Calculated properties

Mo(110)/m-HfO<sub>2</sub>(010)/Mo(110) MIM stack, Al on Mo's site (in the electrode's outer plane; nearest its centre are Al at 0.0 Å, O at 1.9 Å and Mo at 2.7 Å) in a stack by PBEsol on r²SCAN geometries (remark: atoms' shifts narrowly missed their lab check; one small model of the interface) -> initial-state Mo 3d binding-energy shift caused by the defect (one atom 3.1 Å from the defect's centre, the lower in value of 2 sorts there) -0.02 eV, initial-state Mo 3d binding-energy shift caused by the defect (one atom 3.1 Å from the defect's centre, the higher in value of 2 sorts there) 0.04 eV, initial-state Mo 3d binding-energy shift caused by the defect (one atom 3.2 Å from the defect's centre) 0.02 eV, initial-state Hf 4f binding-energy shift caused by the defect (one atom 3.9 Å from the defect's centre) 0.02 eV, initial-state O 1s binding-energy shift caused by the defect (one atom 4.0 Å from the defect's centre) -0.02 eV, initial-state O 1s binding-energy shift caused by the defect (one atom 4.1 Å from the defect's centre) 0.03 eV
Mo(110)/a-Al<sub>2</sub>O<sub>3</sub>/Mo(110) (+6.2 O/nm²), Si on Mo's site (0.3 Å into the electrode from the electrode's outer plane; nearest its centre are Si at 0.0 Å, Mo at 2.5 Å and Mo at 2.6 Å) in a stack by PBEsol on r²SCAN geometries (remark: atoms' shifts narrowly missed their lab check; one small model of the interface; the stack has a lower, rebuilt form) -> initial-state Mo 3d binding-energy shift caused by the defect (one atom 2.5 Å from the defect's centre) -0.21 eV, initial-state Mo 3d binding-energy shift caused by the defect (one atom 2.6 Å from the defect's centre, the 3rd highest in value of 3 sorts there) -0.26 eV, initial-state Mo 3d binding-energy shift caused by the defect (one atom 2.6 Å from the defect's centre, the 2nd highest in value of 3 sorts there) -0.18 eV, initial-state Mo 3d binding-energy shift caused by the defect (one atom 2.6 Å from the defect's centre, the highest in value of 3 sorts there) -0.01 eV, initial-state Mo 3d binding-energy shift caused by the defect (one atom 2.7 Å from the defect's centre, the lower in value of 2 sorts there) 0.02 eV, initial-state Mo 3d binding-energy shift caused by the defect (one atom 2.7 Å from the defect's centre, the higher in value of 2 sorts there) 0.26 eV